crystal & system & theory & remark & Hf 4f7/2 core-level shift with respect to the substrate line [eV] & ΔBE_initial(Hf 4f7/2) vs. substrate peak [eV] & Hf 4f7/2 XPS shift due to final-state effects, measured from the substrate's own peak [eV] \\
\hline
bare monoclinic-phase HfO2 (001) substrate & surface Hf atom (bonded to 4 O, and to F of the adsorbate; 0.8 Å below the adsorbate-free surface's top heavy atom) beside reacted HF (split into F (on Hf) and H (on O)), areal coverage of 0.95 per square nanometer & r2SCAN ΔSCF on r2SCAN+rVV10 geometries & its lab check passed, but had no case like this; the surface is metastable, as it has a lower form; other products may be lower; less sure for a transition metal in a compound & 0.00 & -0.42 & 0.42 \\